We ran PET-OMat-S (machine-learned potential) on NiPtAl2 intermetallic in #225 and found that its incompressibility is 171 GPa.